DFT results

rhombohedral Na2LiVBr6 [R3] | r2SCAN+U+rVV10 shifted to the HSE06 gap | ordinary-ray index of refraction at a wavelength of 589 nm 1.98 | refractive index for 589 nm light polarised parallel to the c-axis 2.01
monoclinic SrInTaO5 [C2/c] | r2SCAN shifted to the HSE06 gap | index of refraction at 589 nm approximately perpendicular to the bc-plane 1.97 | nb(589 nm) 1.97 | principal refractive index at 589 nm (axis inclined 6° to c) 1.99
tetragonal CaPuV2O8 [I-4m2] | r2SCAN shifted to the HSE06 gap | ordinary-ray index of refraction at a wavelength of 589 nm 2.09 | refractive index for 589 nm light polarised parallel to the c-axis 2.28
Na2Nb2MoS6 [R32] | r2SCAN shifted to the HSE06 gap | ordinary-ray index of refraction at a wavelength of 589 nm 4.17 | refractive index for 589 nm light polarised parallel to the c-axis 2.76
WMoTe2Se2 [P3m1] | r2SCAN shifted to the HSE06 gap + SOC | ordinary-ray index of refraction at a wavelength of 589 nm 4.61 | refractive index for 589 nm light polarised parallel to the c-axis 3.66
monoclinic Pb2Zr3S8 [C2/m] | r2SCAN+rVV10 shifted to the HSE06 gap | nb(589 nm) 3.50 | n(589 nm) nearly ⊥ ab 3.53 | index of refraction at 8° to the a-axis for a wavelength of 589 nm 3.86
tetragonal antimony oxysulfide [P4/nmm] | r2SCAN+rVV10 shifted to the HSE06 gap | ordinary-ray index of refraction at a wavelength of 589 nm 2.80 | refractive index for 589 nm light polarised parallel to the c-axis 3.47 [experimental value: Sb2OS2 (kermesite, P-1): refractive index = 2.75 (at 589 nm, anisotropic crystal)]
NO3Br [P212121] | r2SCAN+rVV10 shifted to the HSE06 gap | refractive index at 589 nm for light polarized along a 1.76 | nb(589 nm) 1.65 | refractive index for 589 nm light polarised parallel to the c-axis 2.37
MgCrSF5 [P-1] | r2SCAN+U shifted to the HSE06 gap | principal refractive index at 589 nm (axis inclined 20° to c) 1.68 | index of refraction at 64° to the a-axis for a wavelength of 589 nm 1.85 | index of refraction at 26° to the a-axis for a wavelength of 589 nm 2.20
Sn6TaOF15 [Cc] | r2SCAN shifted to the HSE06 gap | nb(589 nm) 1.74 | index of refraction at 25° to the a-axis for a wavelength of 589 nm 1.77 | principal refractive index at 589 nm (axis inclined 26° to c) 1.83
rhombohedral AgRuCl6 [R-3] | r2SCAN shifted to the HSE06 gap | ordinary-ray index of refraction at a wavelength of 589 nm 2.08 | refractive index for 589 nm light polarised parallel to the c-axis 2.05
triclinic FeV5(PO4)6 [P1] | r2SCAN+U shifted to the HSE06 gap | index of refraction at 57° to the a-axis for a wavelength of 589 nm 0.68 | index of refraction at 57° to the b-axis for a wavelength of 589 nm 1.79 | index of refraction at 33° to the a-axis for a wavelength of 589 nm 1.92
orthorhombic Sc2OSe2 [Ibam] | r2SCAN shifted to the HSE06 gap | refractive index at 589 nm for light polarized along a 3.04 | nb(589 nm) 3.70 | refractive index for 589 nm light polarised parallel to the c-axis 3.32
orthorhombic Ca2PbSe3 [Immm] | r2SCAN+rVV10 shifted to the HSE06 gap | refractive index at 589 nm for light polarized along a 2.83 | nb(589 nm) 3.55 | refractive index for 589 nm light polarised parallel to the c-axis 2.86
monoclinic Pb2VO(PO4)2 [P2_1/c] | r2SCAN+U shifted to the HSE06 gap | principal refractive index at 589 nm (axis inclined 3° to c) 1.87 | nb(589 nm) 1.88 | index of refraction at 589 nm approximately perpendicular to the bc-plane 1.98
tetragonal lanthanum oxyfluoride | r2SCAN shifted to the HSE06 gap | ordinary-ray index of refraction at a wavelength of 589 nm 1.84 | refractive index for 589 nm light polarised parallel to the c-axis 1.79
trigonal Pr2GeBr2 [P-3m1] | r2SCAN+rVV10 shifted to the HSE06 gap | ordinary-ray index of refraction at a wavelength of 589 nm 1.72 | refractive index for 589 nm light polarised parallel to the c-axis 3.30
orthorhombic Rb2MnBr3Cl [Ama2] | r2SCAN+U+rVV10 shifted to the HSE06 gap | refractive index at 589 nm for light polarized along a 1.71 | nb(589 nm) 1.69 | refractive index for 589 nm light polarised parallel to the c-axis 1.70
C36H38N4O2 [C2] | r2SCAN+rVV10 shifted to the HSE06 gap | principal refractive index at 589 nm (axis inclined 38° to c) 1.63 | index of refraction at 18° to the a-axis for a wavelength of 589 nm 1.95 | nb(589 nm) 2.01
trigonal KRuInH6 [P312] | r2SCAN shifted to the HSE06 gap | ordinary-ray index of refraction at a wavelength of 589 nm 2.20 | refractive index for 589 nm light polarised parallel to the c-axis 1.89
Sr2CeCu2Se5 [C2/m] | r2SCAN shifted to the HSE06 gap | refractive index for 589 nm light polarised parallel to the c-axis 2.70 | refractive index n at 589 nm for polarisation normal to (100) 2.74 | nb(589 nm) 2.93
trigonal RbYPuCl6 [P-31c] | r2SCAN+rVV10 shifted to the HSE06 gap | ordinary-ray index of refraction at a wavelength of 589 nm 1.53 | refractive index for 589 nm light polarised parallel to the c-axis 1.67
C24H18Cu2I2N4O3 [C2] | r2SCAN+rVV10 shifted to the HSE06 gap | nb(589 nm) 1.90 | index of refraction at 38° to the a-axis for a wavelength of 589 nm 2.06 | principal refractive index at 589 nm (axis inclined 29° to c) 2.34
monoclinic Rb3Ce2BiTe6 [C2/m] | r2SCAN+rVV10 shifted to the HSE06 gap | n(589 nm, E ⊥ ab) 2.34 | nb(589 nm) 2.53 | refractive index at 589 nm for light polarized along a 2.53